HSE06 with spin–orbit coupling predicts that CB electrons in CaGeO3 perovskite (Pnma) has a S (600 K, doping 1e+18 cm⁻³) of -481 μV/K, a S (600 K, doping 1e+19 cm⁻³) of -286 μV/K and a S (600 K, doping 1e+20 cm⁻³) of -115 μV/K.

DFT (r2SCAN) gives ordered Cd0.75Zn0.25S (P-43m) (remark: signs depend on the cell's orientation) a piezoelectric coefficient d14 of 8.9 pC/N.

r²SCAN with spin–orbit coupling predicts that valence-band holes in Sr2MgSb2 (Cmc21) (remark: The undoped crystal's own electrons and holes change the coefficient by 10 μV/K or more up to 10¹⁸ per cm³ at 900 K, and the second set's often at heavier doping and lower temperature too. Those values hang on the gap, and on giving electrons and holes the same relaxation time. r2SCAN usually makes a gap too narrow. HSE06 gives these bands a gap of 1.17 eV) has a S (600 K, doping 1e+18 cm⁻³) of 563 μV/K, a S (600 K, doping 1e+19 cm⁻³) of 367 μV/K, a S (600 K, doping 1e+20 cm⁻³) of 183 μV/K and a S (600 K, doping 1e+21 cm⁻³) of 53 μV/K.

r²SCAN and r²SCAN+rVV10 predicts that Tl3NbS4 (I-43m) (remark: signs depend on the cell's orientation) has an ionic Pockels coefficient r41 of 0.23 pm/V.

r²SCAN+rVV10 gives CdSiSb2 (I-42d) (temp. 300 K) a force from third-order IFCs as % of that from second-order IFCs at classical thermal displacements of 19, a four-phonon scattering as a percentage of all scattering of heat-carrying phonons of 20 and a percentage contribution of tunneling to thermal conductivity of 2.

DFT (r2SCAN) predicts that BaLaON (Pca21) (temp. 300 K) has an intragrain lattice thermal conductivity along a for a grain size of 100 nm of 3.2 W/m-K, a lattice thermal conductivity along the b axis within a single 100 nm grain of 2.3 W/m-K and a lattice thermal conductivity along the c axis within a single 100 nm grain of 6.4 W/m-K.

r²SCAN+rVV10 gives monoclinic NbTe2 (temp. 300 K) a median speed of heat-carrying phonons along the lowest-κ direction of 0.99 km/s and a median relaxation time τ of the heat carriers in the most thermally resistive direction of 46 ps.

DFT (r2SCAN) predicts that ordered Sr0.5Ca0.5In2O4 (R3m) (temp. 300 K) has an intragrain lattice thermal conductivity along a for a grain size of 100 nm of 3.4 W/m-K, a lattice thermal conductivity along the b axis within a single 100 nm grain of 3.4 W/m-K and a lattice thermal conductivity along the c axis within a single 100 nm grain of 3.3 W/m-K.